PET-MAD-S 1.6 (machine-learned potential) run on delta-tungsten mononitride, Ag incorporated on the W sublattice, 1 in 18 finished: substitution energy E_sub = 0.71 eV